CrPa(PO4)2 (space group C2/m) by r2SCAN+U → V/N 12 Å³ per atom